Computed values

- ordered Cd₀.₅Hg₀.₅Cl₀.₇₅I₁.₂₅ (space group Pmm2): rSCAN theoretical smallest direct gap 1.530 eV
- AlGa₂Sb₃ (space group Pm): r²SCAN volume 29.1 Å³ per atom
- Ta₂HfPbSe₈ (space group Cm): r²SCAN electron effective mass 0.38 mₑ
- NbHfN₂ (space group P-6m2), +1% [11-20] uniaxial strain: SevenNet-0 (machine-learned potential) min. optical phonon freq. at Γ (imag. as negative) 111.9 cm-1